When the band of the bend of CH bonded to two C and Zr (mixed with the C-C stretch of CH bonded to two C and Zr; the highest in wavenumber of 6 such; 2 modes per cell) at the reacting site after the step O-SiMe3* + ZrCp(NMe2)3 → O-Zr(C5H5)(NMe2)2* + SiMe3(NMe2) (earlier: SiMe3(NMe2) binds at O-H and loses NMe2 as HNMe2) on OH-terminated α-cristobalite SiO2(101) with 4.9 single Si-OH groups per nm² (cell area 1.6 nm²) is calculated with rev-vdW-DF2 (remark: not checked against measurements; the product may have lower forms), the out-of-plane IR intensity per cell is 3.2 km/mol.